First-principles data

Task: estimate the ωB97M-V//ωB97X-D3(BJ) result for the gas-phase dissociation AlH2(NHtBu)⁻ → AlH(NHtBu) + H⁻ (remark: not checked against measurements; the ion is at best metastable).
Answer: energy of dissociation at 0 K 2.75 eV

Task: estimate the ωB97M-V//ωB97X-D3(BJ) result for the dissociation of gas-phase TiCl2I⁺ into TiClI⁺ and Cl (remark: not checked against measurements; unsure, as CCSD(T) disagrees).
Answer: energy of dissociation at 0 K 3.41 eV